First-principles data

| Compound | Case | Theory | Remark | Tensile (+) or compressive (−) surface stress along the cell's 5.06 Å axis [N/m] | Surface stress ⊥ 5.06 Å cell edge (+ tensile, − compressive) [N/m] | Magnitude of the shear component of the surface stress along the 5.06 Å axis [N/m] |
|---|---|---|---|---|---|---|
| a free-standing (010) film of 8 cation layers cut from polar orthorhombic (Pca21) Hf0.5Zr0.5O2 | polar axis c, Hf and Zr in alternate planes, with 2 H2O taken up on each face per 27 Å² cell | r²SCAN+rVV10 | not checked against measurements | -1.12 | -1.57 | 0.13 |